r2SCAN predicts that Si3Ge2Sn [I-4m2] has a calculated max. energy gap near EF of 0.381 eV and a calculated energy separation between the highest filled and lowest empty states of 0.381 eV.
SevenNet-0 (machine-learned potential) predicts that As_Ti in anti-CdI2-type dititanium monoxide [P-3m1] (substituted fraction x = 1/18) has a ΔE_sub of 1.60 eV.
PBEsol predicts that Si substituting for As in YFe4As2 [P42/mnm] (1 in 8) has an average DOS within approximately ±0.4 eV of the Fermi level of 1.023 states/eV per atom, a spin polarization around the Fermi energy of -11.13 % and a maximum local spin moment of 0.944 Bohr magnetons.
HSE06 predicts that SnNaF2Cl(001) [P2_1/m] (d_slab = 7.7 Å) has a calculated direct band gap of 4.977 eV.